DFT results

When the band of the bend of OH bonded to Si (mixed with the Si-O stretch of OH bonded to Si; 6 modes per cell) at the reacting site after the step O-H* + MoOCl4 → O-MoOCl3* + HCl on α-cristobalite SiO2(101) surface with 4.9 single silanol groups per nm² (A_cell = 1.6 nm²) is calculated with DFT (PBEsol) (remark: not checked against measurements; the product may have lower forms), the infrared intensity (per cell, field normal to the surface) is 140 km/mol.